DFT results

According to GGA-PBEsol, GaSbO4 (P2/c) has a formation energy of -1.7 eV/atom. At the r2SCAN meta-GGA level, Sc3Hf2TaCo6 (Cmmm) shows a formation energy of -0.4 eV/atom. At the GGA-PBEsol level, potassium bifluoride (KHF2) (R-3m) shows a formation energy of -2.3 eV/atom. Measurements on KHF2 (alpha) find a formation enthalpy of -927.68 kJ/mol, or -2.4037 eV/atom (298 K). At the GGA-PBEsol level, SnSTe (I212121) shows a formation energy of -0.2 eV/atom. At the r2SCAN meta-GGA level, Heusler NbCo2Sn shows a formation energy of -0.2 eV/atom. According to r2SCAN meta-GGA, CsCdAs3O6 (R3) has a formation energy of -1.4 eV/atom. At the MACE-MPA-0 (machine-learned potential) level, LaScOTe2 (P4/nmm) shows a formation energy of -2.1 eV/atom. According to GGA-PBEsol, Sn6N6TeS2 (P-31m) has a formation energy of 0.2 eV/atom. At the GGA-PBEsol level, Ga4B3Sb7 (R3) shows a formation energy of 0.2 eV/atom. At the GGA-PBEsol level, CrFeB2 (Cmcm) shows a formation energy of -0.4 eV/atom. At the DFT-LDA level, stannite-type Cu2HgGeS4 shows a formation energy of -0.4 eV/atom. At the PET-OMAD-S (machine-learned potential) level, Hg4Zn3Se2Te5 (R3m) shows a formation energy of -0.3 eV/atom. According to r2SCAN+rVV10, CoNiPt2 (P-6m2) has a formation energy of 0.0 eV/atom. According to PET-OMat-S (machine-learned potential), CaPb4Se5 (I4/m) has a formation energy of -0.9 eV/atom. According to GGA-PBEsol, ruthenium tetraphosphide (RuP4) (C2221) has a formation energy of -0.5 eV/atom. According to vdW-DF3-opt2, Au9Zn2 (C2/m) (remark: doubtful: it includes the strain energy of another functional's geometry) has a formation energy of -0.1 eV/atom. At the r2SCAN meta-GGA level, SbB2NAs2 (Imm2) shows a formation energy of 0.2 eV/atom. At the vdW-DF2 level, ZrIrSi (Pnma) shows a formation energy of -0.9 eV/atom. At the GGA-PBEsol level, ordered RhIn0.2Al0.8 (P4/mmm) shows a formation energy of -1.0 eV/atom. At the PET-OMat-S (machine-learned potential) level, Fe4Ir2GaSi (P-4m2) shows a formation energy of -0.3 eV/atom. At the SevenNet-0 (machine-learned potential) level, Ag2ScAlO4 (P2/m) shows a formation energy of -2.1 eV/atom. According to DFT-LDA, Cd3LaZr2 (P4/mmm) (remark: doubtful: it includes the strain energy of another functional's geometry) has a formation energy of -0.2 eV/atom. According to r2SCAN+D3(BJ), LuVBiO (Pmma) has a formation energy of -1.6 eV/atom. At the N12 level, La2Au3Sn6 (I4mm) (remark: doubtful: it includes the strain energy of another functional's geometry) shows a formation energy of -0.5 eV/atom. At the RPA@r2SCAN level, MoRu2Zn (Fm-3m) shows a formation energy of -0.1 eV/atom. At the vdW-DF level, RuPtAl2 (P4/mmm) shows a formation energy of -0.9 eV/atom. According to PET-OMat-S (machine-learned potential), Mo3Ir2Ni (P-6m2) has a formation energy of -0.1 eV/atom. At the mBEEF level, Li2SiTeO6 (R3) shows a formation energy of -2.1 eV/atom. According to RPA@r2SCAN, CdPt2Al (P4/mmm) has a formation energy of -0.8 eV/atom. At the r2SCAN meta-GGA level, BaIrCu2 (R-3m) shows a formation energy of -0.1 eV/atom. At the r2SCAN meta-GGA level, IrCu15 (P-6m2) shows a formation energy of 0.0 eV/atom. According to GGA-PBEsol, Eu2CuAu3Pb4 (C222) has a formation energy of -0.2 eV/atom.